Simulation summary

## ordered TaMoSe2.5Te1.5 (P3m1, no. 156), Ta_i (q = 0), 36-atom cell
r2SCAN+rVV10 results
remark: doubtful: the cells may differ in a second way, such as a distortion that only some of them made, so their differences needn't come from the stated change
D(E) averaged from about 0.4 eV below to about 0.4 eV above E_F: 0.348 states/eV per atom
net magnetic moment of the simulation cell (spin only): 0.000 μ_B
largest atomic spin magnetic moment: 0.000 μ_B

## SnTaO3 (C2, no. 5), As_O (site 3 of 3), 16.7% As
r2SCAN results
unit-cell edge length a: 5.858 angstrom
b-axis length: 9.254 angstrom
average distance from the dopant site to its 2 nearest neighbors: 2.669 angstrom
relative change in volume per atom: 9.861 %

## HfIrIn (P-62m), (10-10) surface, 8.8 Å film
r2SCAN results
D(E) averaged from about 0.2 eV below to about 0.2 eV above E_F: 0.467 states/eV per atom

## TiPtO4 (I41md, no. 109)
HSE12+SOC results
computed minimum direct band gap: 2.940 eV

## In3Ga3NP4As (P1)
SCAN+rVV10 results
remark: doubtful: it includes the strain energy of another functional's geometry
energy relative to the composition-weighted average of In6NP4As and Ga6NP4As in their R3 forms: -11.93 meV atom⁻¹

## SiTe (Cmc21), sheet, 1 layer
SevenNet-l3i5+D3(BJ) (machine-learned potential) results
remark: doubtful
cleavage energy E_cl: 0.34 J m⁻²

## (11-20) Ba2PtSi surface (R3m, no. 160), 4.3 Å film
BEEF-vdW results
remark: doubtful: it includes the strain energy of another functional's geometry
surface energy per unit area: 0.51 J m⁻²

## ScSiSe3 (R-3, no. 148), two-dimensional (2D) nanosheet, 1 layer
rMS-RPBEl results
computed E_g: 1.61 eV

## Nb6RhAu (Pm-3, no. 200), vanadium replacing niobium, 1 in 24
HSE06 results
D(E) averaged from about 0.4 eV below to about 0.4 eV above E_F: 0.750 states/eV per atom

## MnFe2Pd3Ni3 (R32, no. 155)
MACE-MPA-0 (machine-learned potential) results
E_f: 0.01 eV/atom

## SrPdZnGe2 (I-4m2), (100) surface, 6.4 Å film
LDA results
remark: doubtful: it includes the strain energy of another functional's geometry
surface energy per unit area: 1.16 J m⁻²

## Cd2Hg2SiGeSe8 (C2)
MACE-MPA-0 (machine-learned potential) results
compression modulus: 29 GPa

## (1 1 0) BaMg3 surface (Fm-3m, no. 225), 22.0 Å film
r2SCAN+SOC results
remark: doubtful: it includes the strain energy of another functional's geometry
surface energy per unit area: 0.52 J m⁻²

## Hg3As2Cl2 (P-1, no. 2), S_Cl, 1 in 10
r2SCAN+D3(BJ) results
unit-cell edge length a: 4.268 angstrom
b-axis length: 5.864 angstrom
unit-cell edge length c: 8.280 angstrom
mean nearest-neighbor distance d_NN of the dopant site: 2.379 angstrom
relative change in volume per atom: -2.541 %

## ordered Mg0.4Zn0.6Se0.4Te0.6 (R3m, no. 160)
HSE06 results
computed E_g: 1.61 eV

## PdCu4In (F-43m, no. 216), Sn_In, 1 in 4
PBEsol results
D(E) averaged from about 0.4 eV below to about 0.4 eV above E_F: 0.371 states/eV per atom